Q: What does r2SCAN with HSE06 band edges give for Li on Hg's site in HgGa4P4Se in R3m (in the growth that favours it most)?
A: The defect formation energy at the valence band maximum (q = 0) is 0.89 eV and the defect formation energy at the valence band maximum (q = -1) is 0.94 eV.

Task: estimate the DFT-HSE06 result for the zirconium-aluminum pair (Zr_Si–Al_Si) in α-quartz SiO2.
Answer: pairing energy for E_F = E_v + E_g/2 (isolated defects minus complex) -0.14 eV, pairing energy for n-type limit, E_F = E_c (isolated defects minus complex) -0.42 eV and pairing energy for neutral defects (isolated defects minus complex) 0.16 eV

Q: What does r2SCAN+rVV10 give for the (1 1 0) surface of orthorhombic Mg2CdSeS2 in No. 36 (top layer MgS, then CdSe, from the bulk band edges)?
A: The EA is 3.81 eV.

Task: estimate the DFT-r2SCAN result for the (100) surface of ZrMn4Al in F-43m (ending in half a plane of Al over 2 Mn).
Answer: scalar surface stress ½ Tr f (positive if tensile) -0.6 N/m

Q: What does DFT-r2SCAN give for the (1 0 0) surface of monoclinic Ni2VSn in No. 12 (top layer half a layer of Sn, then Ni)?
A: The sphere-integrated magnetisation of the outermost vanadium atoms is 1.40 Bohr magnetons.

Q: What does r2SCAN with HSE06 band edges give for substitutional aluminum on the zirconium site in monoclinic Ca2Zr3O8 in No. 12 (Wyckoff site 2a, x = 0, y = 0, z = 0) (remark: further charges may be stable)?
A: The no. of unpaired e⁻ (charge +1) is 0.00, the no. of unpaired e⁻ (charge 0) is 1 and the no. of unpaired e⁻ (charge -1) is 0.00.

Task: estimate the DFT-r2SCAN result for a random alloy of Bi2O2.833S0.167 in P21/c.
Answer: formation energy -1.21 eV/atom

Q: What does DFT-r2SCAN give for the (0 0 1) surface of scheelite-type BaMoO4 in No. 88 (top layer 2 O, then BaMo)?
A: The displacement of surface oxygen atoms away from the middle of the slab is -0.11 angstrom.

Task: estimate the DFT-HSE06 result for the (1 0 1) surface of orthorhombic SbAsS3 in No. 62 (top layer S, then S, from the bulk band edges).
Answer: VBM depth below vacuum 6.21 eV

Task: estimate the DFT-r2SCAN result for Sc2ZrO in P63/mmc.
Answer: calculated bandgap energy 0.00 eV

Q: What does r2SCAN+U give for the (1 1 0) surface of monoclinic Cd2Mn3O8 in No. 12 (top layer O, then O and Cd)?
A: The calculated surface bandgap E_g is 1.20 eV.

Q: What does r2SCAN+rVV10 give for the (1 0 0) surface of orthorhombic BaSrMnSe3 in No. 62 (top layer Ba, then Se, from the bulk band edges)?
A: The VBM depth below vacuum is 4.26 eV.

Task: estimate the DFT-HSE06 result for the hydrogen-beryllium pair (H_i–Be_Al) in AlN (remark: shallow levels aren't counted).
Answer: upper limit of the stable charge-state range 0 e and lowest charge at which the defect is stable -2 e

Q: What does r2SCAN+rVV10 with HSE06 band edges give for substitutional sulfur on the phosphorus site in triclinic K3AlP2 in No. 2 (most favourable growth environment for this defect, position 2i, (x, y, z) = (0.41, 0.41, 0.96)) (remark: further charges may be stable)?
A: The defect formation energy at the valence band maximum (q = +1) is -0.40 eV, the defect formation energy at the valence band maximum (q = 0) is 0.85 eV and the defect formation energy at the valence band maximum (q = -1) is 2.58 eV.

Task: estimate the DFT-HSE06 result for hydrogen in an interstitial position in cubic diamond (C).
Answer: net magnetic moment of the defect with charge +1 0 Bohr magnetons, net magnetic moment of the defect with charge 0 1 Bohr magnetons and net magnetic moment of the defect with charge -1 0 Bohr magnetons

Task: estimate the r2SCAN with HSE06 band edges result for substitutional sulfur on the fluorine site in monoclinic YSnF7 in No. 14 (4e (0.02, 0.74, 0.95), under optimal growth conditions for forming this defect) (remark: further charges may be stable).
Answer: defect formation enthalpy with the Fermi energy at midgap 2.23 eV